Simulation summary

(22-43) twin grain boundary in WC-structure TaN / RPBE (remark: not checked against measurements; the cut leaves faces that lie above the crystal's plain ones) / ideal work of separation: 3.22 J/m2
(32-54) twin in hcp Ru / PBEsol (remark: not checked against measurements) / ideal work of separation: 5.15 J/m2
Σ3 (441)/(225) asymmetric tilt grain boundary about [1-10] in RhAl (CsCl structure) / r²SCAN (remark: not checked against measurements) / ideal work of separation: 3.06 J/m2
Σ25 [001] symmetrical tilt boundary on the (710) plane in face-centred cubic rhodium / r²SCAN (remark: not checked against measurements) / ideal work of separation: 3.97 J/m2
(31-44) TB in WC (WC type) / RPBE (remark: not checked against measurements) / ideal work of separation: 3.81 J/m2
the Σ3 (22-1)/(001)[1-10] asymmetric tilt grain boundary in fcc Cu / RPBE (remark: not checked against measurements) / ideal work of separation: 2.02 J/m2
Σ5 (001) twist grain boundary in fluorite CoSi2 / PBEsol (remark: not checked against measurements; may include another fault beside the boundary; a lower structure may exist) / ideal work of separation: 3.98 J/m2
fcc Ir(001)/O/fcc Ir(001) junction with 3.4 O atoms per nm², layers listed bottom to top, close-packed directions aligned / r²SCAN (remark: this method missed its lab check; an idealized interface; the parted faces rebuild) / smallest work of separation among the possible fracture planes: 4.77 J/m2
the Σ25 (710)[001] symmetric tilt grain boundary in fcc Al / RPBE (remark: not checked against measurements) / ideal work of separation: 1.34 J/m2
Σ5 (430)/(100)[001] asymmetric tilt grain boundary in bcc Mo / PBEsol (remark: not checked against measurements) / ideal work of separation: 4.84 J/m2
Σ5 (310)[001] symmetric tilt grain boundary in bcc W / r²SCAN (remark: not checked against measurements) / ideal work of separation: 5.77 J/m2
Σ67 (337)[1-10] symmetric tilt grain boundary in rock-salt TiC / RPBE (remark: not checked against measurements) / ideal work of separation: 3.55 J/m2
F at 6.9 atoms per nm² sandwiched by CsCl-type NiAl(110) on either side, layers listed bottom to top, close-packed directions aligned / RPBE (remark: the same calculation in r2SCAN missed its lab check; an idealized interface; a lower structure may exist) / smallest work of separation among the possible fracture planes: 1.35 J/m2
[-111] symmetric tilt grain boundary Σ19(532) in bcc tantalum / r²SCAN (remark: not checked against measurements; may depend on the cell's size) / ideal work of separation: 4.70 J/m2
Σ41 (443)[1-10] symmetric tilt grain boundary in CsCl-type RuAl / PBEsol (remark: not checked against measurements) / ideal work of separation: 4.57 J/m2
Σ17 (530)[001] symmetric tilt grain boundary in diamond-structure silicon / PBEsol (remark: not checked against measurements) / ideal work of separation: 2.55 J/m2